First-principles data

r2SCAN predicts that CuAl2-type CuIn2 has a logarithmic average phonon frequency ω_log in r2SCAN of 9.7 meV, an intrinsic London penetration depth calculated with r²SCAN of 27 nm, a clean-limit coherence length (r2SCAN) of 1171 nm, a superconducting gap variation over the Fermi surface (r2SCAN) of 42 % and a λ⟨ω²⟩ (r2SCAN) of 69 meV².